First-principles data

According to RPBE//rev-vdW-DF2, HCO on EtCp-precovered Ir(111) (1.2 EtCp/nm²) (1.61 nm² cell) (remark: the same calculation in rev-vdW-DF2 missed its lab check on clean surfaces; the clean surface's cell may differ in width) has a ΔΔE_ads vs. clean surface (positive = weaker binding) of 0.21 eV.
At the optB88-vdW//rev-vdW-DF2 level, SiH$_{4}$ adsorbed on Si-terminated CoSi$_{2}$(111) precovered with 5.4 Co per nm² (1.12 nm² cell) (remark: the same calculation in rev-vdW-DF2 missed its lab check on clean surfaces; an adsorbed state may be short-lived; it may split as it lands; it binds differently on the clean surface) shows a ΔΔE_ads vs. clean surface (positive = weaker binding) of -1.41 eV.